1. SrScSb (strontium scandium antimonide) (P4/nmm, tetragonal), (1 0 0) surface plane, 11.3 Å thick layer: r2SCAN+SOC density of states within about 0.2 eV of the Fermi level 0.919 states/eV per atom